DFT results

Crystal, Space group, Case, Theory, Remark, Result
monoclinic Al2 In1 N4 Y1, P2/m, -, DFT (PBE), -, harmonic average of the effective mass of holes over crystal directions 0.586 m_e
trigonal Mg3 S5 Se1 Zn3, P3m1, -, LAK, -, harmonic average of the effective mass of holes over crystal directions 0.524 m_e
monoclinic Al1 B5 N3 P3, Cm, -2.4% isotropic strain within the (001) plane, GFN1-xTB (tight binding), doubtful, harmonic average of the effective mass of holes over crystal directions 0.504 m_e
hexagonal Na1 Nb1 Se2, P63/mmc, +1.2% isotropic strain within the (0001) plane, DFT (r2SCAN), -, harmonic average of the effective mass of holes over crystal directions 0.707 m_e
ScGaAlN3, I4mm, -3% biaxial strain in the (001) plane, MS2, -, harmonic average of the effective mass of holes over crystal directions 0.331 m_e; E_strained − E_unstrained 26.75 meV per atom; average in-plane stress (σxx + σyy)/2 (tensile > 0) -15.02 GPa
LiBa2LaTi4O12, I4/mmm, -, AM05, doubtful, harmonic average of the effective mass of holes over crystal directions 2.507 m_e
Ba2SrTi3O9, Cmmm, -1.2% uniaxial strain along [100], AM05, doubtful, harmonic average of the effective mass of holes over crystal directions 1.107 m_e
wurtzite aluminium nitride, -, +1% isotropic strain within the (10-10) plane, DFT (PBEsol), -, harmonic average of the effective mass of holes over crystal directions 0.696 m_e
cubic barium titanium oxide, -, -, PBEsol+U, doubtful, harmonic average of the effective mass of holes over crystal directions 1.054 m_e
tetragonal ordered PbS0.5Se0.5, P-4m2, -, DFT-LDA, doubtful: the gap is so narrow that the bands may be inverted, harmonic average of the effective mass of holes over crystal directions 0.548 m_e
beta-Pb3P2O8, R-3m, +3% isotropic strain within the (11-20) plane, rev-vdW-DF2, doubtful, harmonic average of the effective mass of holes over crystal directions 1.727 m_e
pyrite-type platinum diphosphide, -, -, DFT (PBE), -, harmonic average of the effective mass of holes over crystal directions 0.230 m_e; isotropic shear modulus μ (Hill approximation) 121.7 GPa; modulus of elasticity (Hill average) 296.6 GPa; elastic stiffness coefficient c11 399.4 GPa; elastic stiffness coefficient c12 64.05 GPa
orthorhombic tungstic oxide (WO3), Cmcm, +1.6% isotropic strain within the (010) plane, vdW-DF-cx, doubtful, harmonic average of the effective mass of holes over crystal directions 1.624 m_e
monoclinic Ge1 N8 Si2 Sn3, Pm, -0.75% isotropic strain within the (100) plane, DFT-LDA, doubtful, harmonic average of the effective mass of holes over crystal directions 1.581 m_e
rhombohedral Cu1 O1 S1 Sb1, R3m, -, DFT (r2SCAN), doubtful, harmonic average of the effective mass of holes over crystal directions 0.588 m_e
rhombohedral As2 Cd1 K4, R-3m, -, PBE+D3, -, harmonic average of the effective mass of holes over crystal directions 1.765 m_e
rhombohedral Al1 Ga1 O3, R-3, +1.2% strain applied along the [0001] axis, DFT (PBE), -, harmonic average of the effective mass of holes over crystal directions 1.696 m_e; E_strained − E_unstrained 1.269 meV per atom; σ_uniaxial (tensile > 0) 3.942 GPa
trigonal ordered Sc0.5In0.5N, P3m1, -, revTPSS, doubtful, harmonic average of the effective mass of holes over crystal directions 0.547 m_e
WMoSe2Te2, Cm, "+2.4% uniaxial strain along [010], other dimensions held", DFT-LDA, -, harmonic average of the effective mass of holes over crystal directions 1.176 m_e
orthorhombic GeCP2H5I3, Amm2, at the lattice parameters of SnCP2H5I3, DFT (PBE), -, harmonic average of the effective mass of holes over crystal directions 0.913 m_e
PbBr2, P42/mnm, -, DFT-LDA, -, harmonic average of the effective mass of holes over crystal directions 1.134 m_e
ordered GeS0.5Se0.5, -, 2D slab, revTPSS, -, harmonic average of the effective mass of holes over crystal directions 0.323 m_e
spinel CdY2Se4, -, +1.5% [110]/[001] shear strain, DFT (r2SCAN), -, harmonic average of the effective mass of holes over crystal directions 0.424 m_e; E_strained − E_unstrained 0.520 meV per atom; shear stress component 0.384 GPa
ScGe2SbTe5, P3m1, -, rVV10, -, harmonic average of the effective mass of holes over crystal directions 0.160 m_e; isotropic shear modulus μ (Hill approximation) 21.43 GPa; modulus of elasticity (Hill average) 54.81 GPa; elastic stiffness coefficient c11 76.91 GPa; elastic stiffness coefficient c12 22.66 GPa